Computed values

- ordered Hf0.2Zr0.8N(001) surface (I4/m, tetragonal): DFT-r2SCAN surface energy σ 1.59 J m⁻²
- Mg2SnGeP4 (I-4, tetragonal): DFT-r2SCAN G-modulus 32 GPa, E-modulus 83 GPa
- AgZn2InSe4 (I-42m, tetragonal): r2SCAN+rVV10 net spin moment 0.00 μB per atom
- CaRh5As3 (Cmcm, orthorhombic): DFT-r2SCAN volume per atom 17.1 Å3/atom